Computed values

- La2ScLuO6 (Pm): DFT-PBEsol mean bond length between the Sc site and its 7 nearest neighbours 2.400 Å